orthorhombic yttrium indium oxide, (001) facet | r2SCAN | E_surf: 1.4 J m-2
Mg4W3O12(O2) [C2/c] | r2SCAN+U | magnetic moment: 0.0 μ_B/atom